Computed values

Q: What does DFT-r2SCAN give for KLi2NbO4 (space group Ama2)?
A: The minimum direct band gap in r2SCAN (starting point of the model) is 5.15 eV.

Q: What does DFT-r2SCAN give for TiLaSbO$_6$ (space group P312)?
A: The minimum direct band gap in r2SCAN (starting point of the model) is 3.59 eV.

Q: What does DFT-r2SCAN give for HgSrO$_2$ (space group R$\bar{3}$m)?
A: The minimum direct band gap in r2SCAN (starting point of the model) is 3.27 eV.